DFT results

Task: estimate the r2SCAN ΔSCF result for a F-on-O substitution neighboring a F-on-O substitution (FO–FO) in magnesia (MgO) [#225] (charge 0, atom: O with 6 Mg at 2.04 to 2.17 Å, 3.4 Å from the defect) (remark: such values missed their lab check).
Answer: core-level O 1s binding-energy shift (relative to the perfect crystal) -0.63 eV, initial-state part of the O 1s shift (relative to the perfect crystal) -0.23 eV and final-state (screening) part of the O 1s shift (relative to the perfect crystal) -0.40 eV

Q: What does LAK ΔSCF on r2SCAN geometries give for an O atom (neighbours Ga at 1.80 Å (which has 4 O), Ga at 1.83 Å (4 O), Ga at 1.92 Å (5 O)) in a-Ga$_{2}$O$_{3}$ (defect-free, melt-quenched sample 5) (remark: not checked against measurements; a learned potential made the glass)?
A: The core-level O 1s binding-energy shift (relative to its element's mean in the defect-free film) is 0.47 eV.

Q: What does PBEsol ΔSCF on r2SCAN+rVV10 geometries give for an O atom (in C4H13N2O3Si; bonded to O and Si) of the adsorbed product of the step O-SiH(NMe2)2* + O3 → O-Si(NMe2)2(OOOH)* (earlier: SiH(NMe2)3 binds at O-H and loses NMe2 as HNMe2) on low-cristobalite SiO$_{2}$ (101) facet terminated by single silanols at 4.9/nm² (surface coverage 0.61 nm⁻²) (remark: not checked against measurements; the product may have lower forms; less sure, as electrons probably drifted into a level that the hole pulls down)?
A: The core-level O 1s binding-energy shift (relative to O bonded to O in gaseous O3) is -3.29 eV.

Q: What does RPBE ΔSCF on r2SCAN+rVV10 geometries give for an O atom (in C5H7CuO2; bonded to C and Cu) of the adsorbed product of the step Cu(acac)2 → Cu(acac)* + acac* on bare Al(111) surface (surface coverage 0.91 nm⁻²) (remark: not checked against measurements; the product may have lower forms)?
A: The core-level O 1s binding-energy shift (relative to O bonded to 2 H in gaseous H2O, after adding the adsorbate-free surface's work function) is -4.47 eV.

Q: What does PBEsol ΔSCF on r2SCAN+rVV10 geometries give for an O atom (bonded to H and C, and to Hf of the surface; donating an H bond to O) of intact adsorbed hexafluoroacetylacetone (enol) on amorphous HfO2 with 6.7 F per nm² (coverage 0.84 per nm²) (remark: not checked against measurements; one small patch, and a learned potential made the glass; the surface is metastable, as it has a lower form; a bond of the surface opens)?
A: The core-level O 1s binding-energy shift (relative to O bonded to H and C in gaseous Hhfac) is -0.84 eV.

Q: What does PBEsol ΔSCF on HSE06 geometries give for an O atom (bonded to 3 Al at 1.79 to 1.96 Å and 1 Hf at 2.39 Å; 1.9 Å into the amorphous Al2O3 from the interface) in a stack of amorphous HfO$_{2}$ film on amorphous Al$_{2}$O$_{3}$ (remark: atoms' shifts narrowly missed their lab check; one small model of the interface)?
A: The core-level O 1s binding-energy shift (relative to the mean line inside the amorphous Al2O3) is 0.45 eV, the initial-state part of the O 1s shift (relative to the mean line inside the amorphous Al2O3) is 0.46 eV and the final-state (screening) part of the O 1s shift (relative to the mean line inside the amorphous Al2O3) is -0.01 eV.